| compound | symmetry | system | theory | remark | lowest optical phonon at the zone centre (negative if imaginary) [cm⁻¹] |
|---|---|---|---|---|---|
| Mo$_5$Ta$_2$ | I4/mmm | - | PBEsol | - | 75.91 |
| Au$_2$CaGa$_4$Y | Amm2 | - | PET-MAD-S 1.6 (machine-learned potential) | - | 68.13 |
| Pb3SeOI2 | Cm | - | SevenNet-0 (machine-learned potential) | - | 16.43 |
| Pt<sub>2</sub>Se<sub>5</sub>Te<sub>3</sub>V<sub>2</sub> | #156 | - | rVV10 | - | 18.94 |
| Au$_2$S$_2$SeSn | Cmc2$_1$ | - | r2SCAN | - | 30.01 |
| Au4In | I4/m | - | PET-OMAD-S (machine-learned potential) | - | 52.90 |
| La$_4$MoSbSe$_2$ | P2/m | - | SevenNet-l3i5 (machine-learned potential) | - | 18.32 |
| Cd$_2$Cu$_2$Pd | R$\bar{3}$m | - | PBEsol | - | 90.52 |
| Y$_{2}$NiPdSi | Imm2 | - | PET-OMat-S (machine-learned potential) | - | 109.4 |
| Fe$_2$Sb$_3$ | R$\bar{3}$c | - | SevenNet-0 (machine-learned potential) | doubtful: it relaxed to a cell whose proportions differ from the given one's by over 8% | 56.31 |
| Pb$_4$Se$_3$SnTe$_2$ | R$\bar{3}$m | - | GFN1-xTB (tight binding) | - | 34.44 |
| C$_8$H$_7$NO$_2$ | P2$_1$ | at 1 GPa | rVV10 | - | 53.95 |
| Ag$_3$Au$_5$Zr$_4$ | I4mm | - | EAM (force field) | doubtful: it relaxed to a cell whose proportions differ from the given one's by over 8% | 16.93 |
| C$_{12}$H$_{10}$N$_2$Te$_2$ | P1 | at 3 GPa | r2SCAN+D3(BJ) | - | 54.75 |
| BiNi8CuSn2 | P3m1 | - | PET-OMat-S (machine-learned potential) | - | 39.39 |
| GaHgSSb | R3m | - | PBEsol | - | 28.21 |